Calculated properties

Crystal & Symmetry & System & Method & Result \\
\hline
Th3P4-type La$_3$S$_4$ & - & spin-orbit: if heavy & r²SCAN & r2SCAN London penetration depth λ$_L$ in the clean limit, including any SOC correction 153 nm; r2SCAN superconducting coherence length in the clean limit, including any spin-orbit correction 5 nm; spread of the SC gap Δ(k) over the FS (r2SCAN, incl. any SOC correction) 14 %; λ$_{ep}$⟨(ħω)²⟩ in r²SCAN, including any correction for spin–orbit coupling 366 meV² \\
Sc3ZrC3O & Pmmm & - & r²SCAN & r2SCAN London penetration depth λ$_L$ in the clean limit, including any SOC correction 55 nm; r2SCAN superconducting coherence length in the clean limit, including any spin-orbit correction 2047 nm; λ$_{ep}$⟨(ħω)²⟩ in r²SCAN, including any correction for spin–orbit coupling 845 meV²; ω$_{log}$ 42.7 meV \\
tetragonal Ba-Zn-Ga compound Ba$_2$ZnGa$_7$ & P$\bar{4}$m2 & - & r²SCAN & r2SCAN London penetration depth λ$_L$ in the clean limit, including any SOC correction 60 nm; r2SCAN superconducting coherence length in the clean limit, including any spin-orbit correction 6035 nm; λ$_{ep}$⟨(ħω)²⟩ in r²SCAN, including any correction for spin–orbit coupling 81 meV²; logarithmic average phonon frequency ω$_{log}$ in r2SCAN, including any spin-orbit correction 12.3 meV \\
hcp Al & P6$_3$/mmc & - & r²SCAN & r2SCAN London penetration depth λ$_L$ in the clean limit, including any SOC correction 19 nm; r2SCAN superconducting coherence length in the clean limit, including any spin-orbit correction 1944 nm; λ$_{ep}$⟨(ħω)²⟩ in r²SCAN, including any correction for spin–orbit coupling 366 meV²; ω$_{log}$ 24.3 meV \\
tetragonal In$_2$AsSe & P4/mmm & - & r²SCAN & r2SCAN London penetration depth λ$_L$ in the clean limit, including any SOC correction 38 nm; r2SCAN superconducting coherence length in the clean limit, including any spin-orbit correction 6922 nm; λ$_{ep}$⟨(ħω)²⟩ in r²SCAN, including any correction for spin–orbit coupling 79 meV²; logarithmic average phonon frequency ω$_{log}$ in r2SCAN, including any spin-orbit correction 13.3 meV \\
Sc5GeS4 & I4/m & - & r²SCAN & r2SCAN London penetration depth λ$_L$ in the clean limit, including any SOC correction 49 nm; r2SCAN superconducting coherence length in the clean limit, including any spin-orbit correction 1360 nm; λ$_{ep}$⟨(ħω)²⟩ in r²SCAN, including any correction for spin–orbit coupling 248 meV²; ω$_{log}$ 22.3 meV \\
monoclinic Ti-Nb-V-Mo compound TiNb$_3$V$_7$Mo & Cm & - & r²SCAN & r2SCAN London penetration depth λ$_L$ in the clean limit, including any SOC correction 90 nm; r2SCAN superconducting coherence length in the clean limit, including any spin-orbit correction 313 nm; λ$_{ep}$⟨(ħω)²⟩ in r²SCAN, including any correction for spin–orbit coupling 236 meV²; logarithmic average phonon frequency ω$_{log}$ in r2SCAN, including any spin-orbit correction 19.4 meV; μ₀H_c(0 K) 9 mT \\
rhombohedral scandium zirconium nitride (Sc$_5$Zr$_3$N$_8$) & R$\bar{3}$m & - & r²SCAN & r2SCAN London penetration depth λ$_L$ in the clean limit, including any SOC correction 39 nm; r2SCAN superconducting coherence length in the clean limit, including any spin-orbit correction 2009 nm; λ$_{ep}$⟨(ħω)²⟩ in r²SCAN, including any correction for spin–orbit coupling 912 meV²; logarithmic average phonon frequency ω$_{log}$ in r2SCAN, including any spin-orbit correction 43.4 meV \\